First-principles data

formula & system & functional & remark & energy barrier relative to the adsorbed reactants [eV] & ΔE‡ relative to separated reactants [eV] & reverse barrier from the adsorbed products [eV] \\
\hline
α-cristobalite SiO2(101) with a single-silanol density of 4.9 nm⁻² & reaction OH* + AcOH → OAc* + H2O (surface group's replacement), cell area 1.63 nm² & HSE06-D3(BJ)//r²SCAN+rVV10 with a ωB97M-V cluster correction & not checked against measurements & 1.19 & 0.25 & 0.76 \\